DFT results

When Zr$_{3}$HfO$_{8}$ (No. 89) is calculated with HSE06 (remark: doubtful: the cell and its end members may not have kept one structure), the excess enthalpy over a mechanical mixture of P4/nbm ZrO$_{2}$ and P4/nbm HfO$_{2}$ is 0.302 meV atom⁻¹.
When HZO (No. 125) is calculated with MACE-MPA-0 (machine-learned potential) (remark: doubtful: the cell and its end members may not have kept one structure), the excess enthalpy over a mechanical mixture of P4/nbm ZrO$_{2}$ and P4/nbm HfO$_{2}$ is 5.976 meV atom⁻¹.
We ran r2SCAN on ZrHf$_{3}$O$_{8}$ (No. 111) (remark: doubtful: the cell and its end members may not have kept one structure) and found that its excess enthalpy over a mechanical mixture of P4/nbm ZrO$_{2}$ and P4/nbm HfO$_{2}$ is 1.047 meV atom⁻¹.